DFT results

crystal & case & method & remark & result \\
\hline
bare tungsten(110) & reaction [C2H3O2]* + AlMe2(OiPr) → Me* + [C2H3O2]AlMe(OiPr)* (AlMe2(OiPr) = isopropoxodimethylaluminium) at a full inhibitor layer of acetic acid (bound by AcOH → C2H3O2* + ½ H2; 7.4 per nm²), 1.48 nm² surface unit cell, gas-phase pressure of 10 Pa & transition-state theory on optB88-vdW//r²SCAN+rVV10 & not checked against measurements; a higher saddle may lie on the way; from a constrained structure, not a true saddle; the product can fall back, so it assumes a further step that takes 1 s; with estimated vibrations & log10 of the net rate per site in s⁻¹ at 150 °C, ignoring competing reactions -22.2; log10 of the net rate per site in s⁻¹ at 250 °C, ignoring competing reactions -19.1; log10 of the net rate per site in s⁻¹ at 350 °C, ignoring competing reactions -18.5 \\
amorphous Al2O3 surface with 7.2 F atoms per nm² & reaction SiMe3(NMe2) → SiMe3* + NMe2* (SiMe3(NMe2) = (dimethylamino)trimethylsilane), 1.11 nm² surface unit cell, gas-phase pressure of 10 Pa & transition-state theory on r²SCAN+rVV10 & this method missed its lab check on sticking probabilities; a product has no bond to the surface, and might desorb; one patch of a glass that a learned potential made; the product can fall back, so it assumes a further step that takes 1 s; the slab has a lower form; with estimated vibrations & log10 of the net rate per site in s⁻¹ at 150 °C, ignoring competing reactions -11.2; log10 of the net rate per site in s⁻¹ at 250 °C, ignoring competing reactions -8.7; log10 of the net rate per site in s⁻¹ at 350 °C, ignoring competing reactions -8.7; log10 of the net rate per site in s⁻¹ at 450 °C, ignoring competing reactions -9.6 \\
amorphous HfO2 with 6.7×10¹⁴ OH/cm² & reaction [C4H9S]* + HfCp(NMe2)3 → NMe2* + [C4H9S]Hf(C5H5)(NMe2)2 (HfCp(NMe2)3 = (cyclopentadienyl)tris(dimethylamido)hafnium) at a full inhibitor layer of butanethiol (bound by BuSH + OH* → C4H9S* + H2O; 3.3 per nm²), 1.19 nm² surface unit cell, gas-phase pressure of 10 Pa & transition-state theory on rev-vdW-DF2//r²SCAN+rVV10 & not checked against measurements; from a constrained structure, not a true saddle; one patch of a glass that a learned potential made; with estimated vibrations & log10 of the net rate per site in s⁻¹ at 150 °C, ignoring competing reactions -13.9; log10 of the net rate per site in s⁻¹ at 250 °C, ignoring competing reactions -12.0; log10 of the net rate per site in s⁻¹ at 350 °C, ignoring competing reactions -10.6 \\
β-Si3N4(0001) with 6.0 OH and 6.0 NH per nm², carrying the product of O-H* + MoO2(acac)2 → O-MoO2(acac)* + Hacac & reaction MoO2(acac)* + H2 → MoHO2* + Hacac, 1.50 nm² cell, gas at 10 Pa & transition-state theory on HSE06-D3(BJ)//r²SCAN+rVV10 & not checked against measurements; the slab has a lower form & log10 of the net rate per site in s⁻¹ at 150 °C, ignoring competing reactions -12.1; log10 of the net rate per site in s⁻¹ at 250 °C, ignoring competing reactions -9.2; log10 of the net rate per site in s⁻¹ at 350 °C, ignoring competing reactions -7.3; log10 of the net rate per site in s⁻¹ at 450 °C, ignoring competing reactions -6.0 \\
model of the native oxide film on cobalt, wurtzite CoO(0001) with bridging OH at a surface density of 5.7 nm⁻² & reaction Ru(tmm)(CO)3 → Ru(tmm)(CO)2* + CO (Ru(tmm)(CO)3 = tricarbonyl(trimethylenemethane)ruthenium), 1.40 nm² surface unit cell, gas-phase pressure of 10 Pa & transition-state theory on r²SCAN+rVV10 & this method missed its lab check on sticking probabilities; a lower path may exist & log10 of the net rate per site in s⁻¹ at 150 °C, ignoring competing reactions -9.4; log10 of the net rate per site in s⁻¹ at 250 °C, ignoring competing reactions -7.8; log10 of the net rate per site in s⁻¹ at 350 °C, ignoring competing reactions -6.6; log10 of the net rate per site in s⁻¹ at 450 °C, ignoring competing reactions -5.7 \\
methylated amorphous SiO2 (a model of SiOCH), with 2.8 Si-CH3 and 1.4 OH per nm² & reaction O-[C3H9Si]* + Hf(NMe2)4 → O-Hf(NMe2)3* + [C3H9Si]NMe2 (Hf(NMe2)4 = tetrakis(dimethylamido)hafnium) at a full inhibitor layer of (dimethylamino)trimethylsilane (bound by SiMe3(NMe2) + H* → SiC3H9* + C2H7N; 0.7 per nm²), 1.45 nm² cell, gas at 10 Pa & transition-state theory on rev-vdW-DF2//r²SCAN+rVV10 & not checked against measurements; an unconfirmed saddle; one patch of a glass that a learned potential made; the slab may have a lower form; with estimated vibrations & log10 of the net rate per site in s⁻¹ at 150 °C, ignoring competing reactions -15.9; log10 of the net rate per site in s⁻¹ at 250 °C, ignoring competing reactions -13.9; log10 of the net rate per site in s⁻¹ at 350 °C, ignoring competing reactions -12.5 \\
bare Cu(111) & reaction C2H5S* + H2 → EtSH + H* at a full inhibitor layer of ethanethiol (bound by EtSH → C2H5S* + ½ H2; 6.1 per nm²), 1.48 nm² cell, gas at 10 Pa & transition-state theory on r²SCAN+rVV10 & this method missed its lab check on layers' densities and losses; a higher saddle may lie on the way & log10 of the net rate per site in s⁻¹ at 150 °C, ignoring competing reactions -8.4; log10 of the net rate per site in s⁻¹ at 250 °C, ignoring competing reactions -6.2; log10 of the net rate per site in s⁻¹ at 350 °C, ignoring competing reactions -4.8; log10 of the net rate per site in s⁻¹ at 450 °C, ignoring competing reactions -3.7 \\
bare Mo(110) & reaction [CH3O3S]* + Mo(CO)6 → [CH3O3S]Mo(CO)5* + CO at a full inhibitor layer of methanesulfonic acid (bound by MeSO3H → CH3SO3* + ½ H2; 5.9 per nm²), 1.54 nm² cell, gas at 10 Pa & transition-state theory on rev-vdW-DF2//r²SCAN+rVV10 & not checked against measurements; with estimated vibrations & log10 of the net rate per site in s⁻¹ at 150 °C, ignoring competing reactions -15.3; log10 of the net rate per site in s⁻¹ at 250 °C, ignoring competing reactions -13.1; log10 of the net rate per site in s⁻¹ at 350 °C, ignoring competing reactions -11.5 \\
bare ruthenium(0001) & reaction Hf(MeCp)2Me(OMe) → C14H19HfO* + H* (by C-H scission; Hf(MeCp)2Me(OMe) = methoxo(methyl)bis(methylcyclopentadienyl)hafnium) at a full inhibitor layer of pyridine (bound by pyridine → pyridine*; 2.5 per nm²), 1.57 nm² surface unit cell, gas-phase pressure of 10 Pa & transition-state theory on r²SCAN+rVV10 & not checked against measurements; assumes that the H is carried off; the inhibitors move aside, over an unknown barrier; with estimated vibrations & log10 of the net rate per site in s⁻¹ at 150 °C, ignoring competing reactions -7.0; log10 of the net rate per site in s⁻¹ at 250 °C, ignoring competing reactions -6.5; log10 of the net rate per site in s⁻¹ at 350 °C, ignoring competing reactions -6.1 \\
amorphous TiO2 with 4.1×10¹⁴ OH/cm² & reaction Ti(NMe2)4 → Ti(NMe2)3* + NMe2* (Ti(NMe2)4 = tetrakis(dimethylamido)titanium), 1.46 nm² surface unit cell, gas-phase pressure of 10 Pa & transition-state theory on HSE06-D3(BJ)//r²SCAN+rVV10 & r2SCAN+rVV10 missed its lab check on sticking probabilities; a higher saddle may lie on the way; one patch of a glass that a learned potential made; the product can fall back, so it assumes a further step that takes 1 s; with estimated vibrations & log10 of the net rate per site in s⁻¹ at 150 °C, ignoring competing reactions 2.6; log10 of the net rate per site in s⁻¹ at 250 °C, ignoring competing reactions -1.3; log10 of the net rate per site in s⁻¹ at 350 °C, ignoring competing reactions -4.3; log10 of the net rate per site in s⁻¹ at 450 °C, ignoring competing reactions -6.5 \\
hydroxylated m-ZrO2(-111) surface (4.5 bridging OH/nm²) & reaction Mo(CO)6 → MoC6O6* (in which its C bonds to the surface's O), 1.33 nm² surface unit cell, gas-phase pressure of 10 Pa & transition-state theory on optB88-vdW//r²SCAN+rVV10 & r2SCAN+rVV10 missed its lab check on sticking probabilities; the product can fall back, so it assumes a further step that takes 1 s; with estimated vibrations & log10 of the net rate per site in s⁻¹ at 150 °C, ignoring competing reactions -8.6; log10 of the net rate per site in s⁻¹ at 250 °C, ignoring competing reactions -9.5; log10 of the net rate per site in s⁻¹ at 350 °C, ignoring competing reactions -10.2; log10 of the net rate per site in s⁻¹ at 450 °C, ignoring competing reactions -10.6 \\
amorphous MoO3 with an OH density of 4.1 nm⁻², as a model of native Mo oxide & reaction [C2H5O]* + MoCl5 → Cl* + [C2H5O]MoCl4 at a full inhibitor layer of ethanol (bound by EtOH + OH* → C2H5O* + H2O; 3.4 per nm²), 1.46 nm² surface unit cell, gas-phase pressure of 10 Pa & transition-state theory on r²SCAN+rVV10 & not checked against measurements; from a constrained structure, not a true saddle; in the adsorbed product the ligand only bridges to the surface; one patch of a glass that a learned potential made; the products lie above the transition state; with estimated vibrations & log10 of the net rate per site in s⁻¹ at 250 °C, ignoring competing reactions 4.1; log10 of the net rate per site in s⁻¹ at 400 °C, ignoring competing reactions 4.0; log10 of the net rate per site in s⁻¹ at 550 °C, ignoring competing reactions 3.7 \\
bare platinum(111) & reaction HfCpCl3 → C5H4Cl3Hf* + H* (by C-H scission; HfCpCl3 = trichloro(cyclopentadienyl)hafnium), 1.07 nm² surface unit cell, gas-phase pressure of 10 Pa & transition-state theory on r²SCAN+rVV10 & this method missed its lab check on sticking probabilities; assumes that the H is carried off; its electronic state is in doubt; with estimated vibrations & log10 of the net rate per site in s⁻¹ at 150 °C, ignoring competing reactions 4.1; log10 of the net rate per site in s⁻¹ at 250 °C, ignoring competing reactions 4.1; log10 of the net rate per site in s⁻¹ at 350 °C, ignoring competing reactions 4.1; log10 of the net rate per site in s⁻¹ at 450 °C, ignoring competing reactions 4.0 \\
Cu2O(100) surface bearing 5.6 bridging OH groups per nm², representing the native oxide of copper & reaction Ru(EtCp)2 → C14H17Ru* + H* (by C-H scission, and then H2O leaves to the gas, taking the surface's OH with it; Ru(EtCp)2 = bis(ethylcyclopentadienyl)ruthenium), 1.43 nm² surface unit cell, gas-phase pressure of 10 Pa & transition-state theory on HSE06-D3(BJ)//r²SCAN+rVV10 & r2SCAN+rVV10 missed its lab check on sticking probabilities; an upper limit & log10 of the net rate per site in s⁻¹ at 150 °C, ignoring competing reactions -5.3; log10 of the net rate per site in s⁻¹ at 250 °C, ignoring competing reactions -4.0; log10 of the net rate per site in s⁻¹ at 350 °C, ignoring competing reactions -3.4; log10 of the net rate per site in s⁻¹ at 450 °C, ignoring competing reactions -3.0 \\
amorphous WO3 slab with a surface OH density of 4.1 per nm², modeling the native oxide on tungsten & reaction [C4H9S]* + MoCl5 → Cl* + [C4H9S]MoCl4 at a full inhibitor layer of butanethiol (bound by BuSH + OH* → C4H9S* + H2O; 4.1 per nm²), less one molecule per cell,, 1.46 nm² surface unit cell, gas-phase pressure of 10 Pa & transition-state theory on optB88-vdW//r²SCAN+rVV10 & not checked against measurements; from a constrained structure, not a true saddle; one patch of a glass that a learned potential made; with estimated vibrations & log10 of the net rate per site in s⁻¹ at 250 °C, ignoring competing reactions -1.2; log10 of the net rate per site in s⁻¹ at 400 °C, ignoring competing reactions -0.3; log10 of the net rate per site in s⁻¹ at 550 °C, ignoring competing reactions -0.3 \\
clean TiN (100) facet & reaction [C6H3N3]H* + RuO4 → [C6H3N3]ORuO2(OH)* at a full inhibitor layer of benzotriazole (bound by benzotriazole → C6H4N3* + ½ H2; 5.0 per nm²), less one molecule per cell,, 1.78 nm² surface unit cell, gas-phase pressure of 10 Pa & transition-state theory on r²SCAN+rVV10 & not checked against measurements; the adsorbed precursor is ionized, so this holds only at about one per cell; with estimated vibrations & log10 of the net rate per site in s⁻¹ at 150 °C, ignoring competing reactions -4.4; log10 of the net rate per site in s⁻¹ at 250 °C, ignoring competing reactions -3.5; log10 of the net rate per site in s⁻¹ at 350 °C, ignoring competing reactions -2.9 \\